First-principles data

According to ωB97M(2)//PBE0-D3(BJ), the gas-phase reaction Nb(N(CH3)2)5 → NbH(N(CH3)2)4 + CH3NCH2 (remark: not checked against measurements) has a heat of reaction, ΔH, at 298 K of 161.0 kJ mol⁻¹.
At the ωB97M(2)//PBE0-D3(BJ) level, the gas-phase reaction RuCp2 → Ru(cyclo[CCHCHCHCH])Cp + H (remark: not checked against measurements) shows a heat of reaction, ΔH, at 298 K of 483.0 kJ mol⁻¹.
According to PBE0-D3(BJ), the gas-phase reaction Mg(OMe)2 → MgH(OMe) + HCHO (remark: not checked against measurements) has a ΔrH(298 K) of 196.5 kJ mol⁻¹ and an entropy of reaction, ΔS<sub>rxn</sub> (T = 298 K, P = 1 bar) of 140 J/(mol K).
According to r2SCAN-D4//ωB97X-D3(BJ), the gas-phase ligand exchange NiCl2 + Al(CH3)3 → Ni(CH3)Cl + Al(CH3)2Cl (remark: not checked against measurements) has a reaction enthalpy ΔH<sub>r</sub> (298 K) of -7.5 kJ mol⁻¹.
At the PBE0-D3(BJ) level, the gas-phase reaction SiF3(OiPr) → SiHF3 + Me2CO (remark: not checked against measurements) shows a ΔrH(298 K) of 165.2 kJ mol⁻¹ and an entropy of reaction, ΔS<sub>rxn</sub> (T = 298 K, P = 1 bar) of 167 J/(mol K).
At the ωB97M-V//ωB97X-D3(BJ) level, the gas-phase reaction HfCp2Cl2 + SiF(OH)(OSiH3)2 → Hf(OSiF(OSiH3)2)CpCl2 + CpH (second reactant: a molecular model of a silanol beside a fluoride; surface modeled: silica) (remark: not checked against measurements) shows a reaction enthalpy ΔH<sub>r</sub> (298 K) of -21.3 kJ mol⁻¹, a ΔG<sub>rxn</sub> (100 °C, 1 bar) of -18.6 kJ mol⁻¹, a ΔG<sub>rxn</sub> (200 °C, 1 bar) of -16.8 kJ mol⁻¹, a ΔG<sub>rxn</sub> (300 °C, 1 bar) of -14.7 kJ mol⁻¹ and a ΔG<sub>rxn</sub> (400 °C, 1 bar) of -12.4 kJ mol⁻¹.
According to PBE0-D3(BJ)//ωB97X-D3(BJ), gas-phase ligand exchange between Ni(CH<sub>2</sub>CHCH<sub>2</sub>)<sub>2</sub> and Si<sub>2</sub>H<sub>6</sub> to form NiH(CH<sub>2</sub>CHCH<sub>2</sub>) and CH<sub>2</sub>CHCH<sub>2</sub>SiH<sub>2</sub>SiH<sub>3</sub> (remark: not checked against measurements) has a reaction enthalpy ΔH<sub>r</sub> (298 K) of 141.0 kJ mol⁻¹.
According to ωB97M-V//PBE0-D3(BJ), the gas-phase reaction Sc(Me-amd)3 → Sc(CH3NC(CH3)NCH2)(Me-amd) + HMe-amd (HMe-amd: N,N'-dimethylacetamidine, Me-amd: N,N'-dimethylacetamidinate) (remark: not checked against measurements) has a heat of reaction, ΔH, at 298 K of 298.7 kJ mol⁻¹.
At the CCSD(T)//PBE0-D3(BJ) level, the gas-phase reaction SiF3(NEt2) → SiHF3 + EtN=CHMe (remark: not checked against measurements) shows a ΔrH(298 K) of 145.3 kJ mol⁻¹.
According to ωB97M-V//PBE0-D3(BJ), the gas-phase reaction AlMeCl2 + HF → AlMeFCl + HCl has a ΔrH(298 K) of -24.5 kJ mol⁻¹, a ΔG<sub>rxn</sub> at 298 K and 1 bar of -28 kJ mol⁻¹, a ΔG<sub>rxn</sub> at 500 K and 1 bar of -30 kJ mol⁻¹ and a ΔG<sub>rxn</sub> at 700 K and 1 bar of -32 kJ mol⁻¹.
According to CCSD(T)//ωB97X-D3(BJ), the gas-phase reaction MoOCl4 + Si(OSiH3)3 → MoCl4 + Si(O)(OSiH3)3 (second reactant: a molecular model of an E′ centre, which is a threefold Si with an unpaired electron; surface modeled: silica) (remark: not checked against measurements; the pair has a much lower bound form, so the molecule may stay on the site instead) has a reaction enthalpy ΔH<sub>r</sub> (298 K) of -27.4 kJ mol⁻¹.
At the ωB97M(2)//PBE0-D3(BJ) level, the gas-phase reaction AlCp → Al + Cp (remark: not checked against measurements) shows a heat of reaction, ΔH, at 298 K of 405.2 kJ mol⁻¹.
According to PBE0-D3(BJ), the gas-phase reaction Si(nPr)Cl3 + NH3 → SiCl3(NH2) + C3H8 has a ΔrH(298 K) of -47.1 kJ mol⁻¹ and an entropy of reaction, ΔS<sub>rxn</sub> (T = 298 K, P = 1 bar) of 22 J/(mol K).
According to PW6B95-D3(BJ)//ωB97X-D3(BJ), the gas-phase ligand exchange MoOCl3 + Si2H6 → MoH(O)Cl2 + SiH3SiH2Cl (remark: not checked against measurements) has a reaction enthalpy ΔH<sub>r</sub> (298 K) of 5.9 kJ mol⁻¹.
According to PBE0-D3(BJ)//ωB97X-D3(BJ), the gas-phase insertion In(CH3)3 + SiCl2 → In(SiCl2CH3)(CH3)2 has a reaction enthalpy ΔH<sub>r</sub> (298 K) of -214.5 kJ mol⁻¹.
At the PBE0-D3(BJ)//ωB97X-D3(BJ) level, the gas-phase ligand exchange Cu(dmap)2 + Si2H6 → CuH(dmap) + CH3N(CH3)CH2CH(CH3)OSiH2SiH3 (dmap: 1-dimethylamino-2-propoxide) (remark: not checked against measurements) shows a reaction enthalpy ΔH<sub>r</sub> (298 K) of 54.5 kJ mol⁻¹.
At the CCSD(T)//ωB97X-D3(BJ) level, the gas-phase ligand exchange Al(CH3CH(CH3)O)(CH3)2 + SiH2Cl2 → Al(CH3CH(CH3)O)(CH3)Cl + SiH2ClCH3 (remark: not checked against measurements) shows a reaction enthalpy ΔH<sub>r</sub> (298 K) of -80.9 kJ mol⁻¹.
According to r2SCAN-D4//PBE0-D3(BJ), the gas-phase reaction WCl5 + H2 → WHCl4 + HCl (remark: not checked against measurements; spin-orbit coupling is treated only roughly) has a ΔrH(298 K) of 89.9 kJ mol⁻¹.
At the ωB97M-V//PBE0-D3(BJ) level, the gas-phase reaction TeH(iBu) → TeH2 + Me2C=CH2 (remark: not checked against measurements) shows a ΔrH(298 K) of 73.4 kJ mol⁻¹, a ΔG<sub>rxn</sub> at 298 K and 1 bar of 29 kJ mol⁻¹, a ΔG<sub>rxn</sub> at 500 K and 1 bar of -2 kJ mol⁻¹ and a ΔG<sub>rxn</sub> at 700 K and 1 bar of -33 kJ mol⁻¹.
At the ωB97M-V//ωB97X-D3(BJ) level, the homogeneous gas-phase protolytic reaction between NbI<sub>5</sub> and HCOOH producing Nb(HCOO)I<sub>4</sub> and HI (remark: this method missed its lab check on transition metals' reaction enthalpies) shows a reaction enthalpy ΔH<sub>r</sub> (298 K) of -17.4 kJ mol⁻¹, a ΔG<sub>rxn</sub> (100 °C, 1 bar) of -10.1 kJ mol⁻¹, a ΔG<sub>rxn</sub> (200 °C, 1 bar) of -8.6 kJ mol⁻¹, a ΔG<sub>rxn</sub> (300 °C, 1 bar) of -7.3 kJ mol⁻¹ and a ΔG<sub>rxn</sub> (400 °C, 1 bar) of -6.3 kJ mol⁻¹.
According to r2SCAN-D4//ωB97X-D3(BJ), the gas-phase oxidative addition Ir(EtCp) + H2O → IrH(EtCp)(OH) (remark: the same calculation in ωB97M-V missed its lab check on transition metals' reaction enthalpies; strong spin-orbit coupling is left out) has a reaction enthalpy ΔH<sub>r</sub> (298 K) of -285.5 kJ mol⁻¹.
According to r2SCAN-D4//PBE0-D3(BJ), the gas-phase reaction AlF3 → AlF2 + F (remark: not checked against measurements) has a heat of reaction, ΔH, at 298 K of 629.1 kJ mol⁻¹.
At the CCSD(T)//ωB97X-D3(BJ) level, the homogeneous gas-phase protolytic reaction between SiCl<sub>4</sub> and CH<sub>3</sub>OH producing SiCl<sub>3</sub>OCH<sub>3</sub> and HCl shows a reaction enthalpy ΔH<sub>r</sub> (298 K) of -33.7 kJ mol⁻¹.
At the ωB97M-V//ωB97X-D3(BJ) level, gas-phase H<sub>2</sub> activation by Pt(CH<sub>3</sub>)<sub>2</sub>(CO)<sub>2</sub> through oxidative addition to yield PtH<sub>2</sub>(CH<sub>3</sub>)<sub>2</sub>(CO)<sub>2</sub> (remark: this method missed its lab check on transition metals' reaction enthalpies) shows a reaction enthalpy ΔH<sub>r</sub> (298 K) of 65.3 kJ mol⁻¹, a ΔG<sub>rxn</sub> (100 °C, 1 bar) of 108.1 kJ mol⁻¹, a ΔG<sub>rxn</sub> (200 °C, 1 bar) of 120.3 kJ mol⁻¹, a ΔG<sub>rxn</sub> (300 °C, 1 bar) of 132.7 kJ mol⁻¹ and a ΔG<sub>rxn</sub> (400 °C, 1 bar) of 145.1 kJ mol⁻¹.
At the ωB97M-V//ωB97X-D3(BJ) level, the gas-phase protolysis WH2Cp2 + CH3OH → WH(CH3O)Cp2 + H2 (remark: this method missed its lab check on transition metals' reaction enthalpies) shows a reaction enthalpy ΔH<sub>r</sub> (298 K) of 14.9 kJ mol⁻¹, a ΔG<sub>rxn</sub> (100 °C, 1 bar) of 33.4 kJ mol⁻¹, a ΔG<sub>rxn</sub> (200 °C, 1 bar) of 38.1 kJ mol⁻¹, a ΔG<sub>rxn</sub> (300 °C, 1 bar) of 42.5 kJ mol⁻¹ and a ΔG<sub>rxn</sub> (400 °C, 1 bar) of 46.7 kJ mol⁻¹.
At the PBE0-D3(BJ) level, the gas-phase reaction AsH2(OSiMe3) → AsH + SiMe3(OH) (remark: not checked against measurements) shows a ΔrH(298 K) of 132.7 kJ mol⁻¹ and an entropy of reaction, ΔS<sub>rxn</sub> (T = 298 K, P = 1 bar) of 147 J/(mol K).
According to PW6B95-D3(BJ)//ωB97X-D3(BJ), SiBr4 + AlCl3 → SiBr3Cl + AlBrCl2 (gas-phase ligand exchange) (remark: not checked against measurements) has a reaction enthalpy ΔH<sub>r</sub> (298 K) of -3.9 kJ mol⁻¹.
At the optB88-vdW//PBE0-D3(BJ) level, the gas-phase reaction Ir(MeCp)(chd) → Ir(MeCp) + chd (chd: 1,3-cyclohexadiene) (remark: not checked against measurements) shows a heat of reaction, ΔH, at 298 K of 435.9 kJ mol⁻¹.
At the r2SCAN-D4//PBE0-D3(BJ) level, the gas-phase reaction AsH2(CF3) → AsH + CHF3 (remark: not checked against measurements) shows a ΔrH(298 K) of 117.4 kJ mol⁻¹.
According to PBE0-D3(BJ)//ωB97X-D3(BJ), the gas-phase reaction MoOCl4 + SiF(OSiH3)3 → MoOCl3F + SiCl(OSiH3)3 (second reactant: a molecular model of a fluoride; surface modeled: silica) (remark: not checked against measurements) has a reaction enthalpy ΔH<sub>r</sub> (298 K) of 38.7 kJ mol⁻¹.
At the r2SCAN+rVV10//PBE0-D3(BJ) level, the gas-phase reaction Pt(acac)2 → Pt(CH3C(O)CHCO)(acac) + CH3 (acac: acetylacetonate) (remark: not checked against measurements) shows a heat of reaction, ΔH, at 298 K of 290.9 kJ mol⁻¹.
According to PBE0-D3(BJ), the gas-phase reaction CHCCHCCHCHO → CHCCHCCH + HCO (remark: not checked against measurements) has a heat of reaction, ΔH, at 298 K of 296.6 kJ mol⁻¹ and a ΔS<sub>reaction</sub> (T = 298 K, P = 1 bar) of 172 J/(mol K).